r²SCAN predicts that Rb2InH2(BH4) (space group P21/m) has an electronic dielectric permittivity εel (r2SCAN meta-GGA) of 3.90.
r²SCAN gives NaGdCu6O8 (space group Pm-3) a total magnetic moment per atom of 0.00 μB/atom.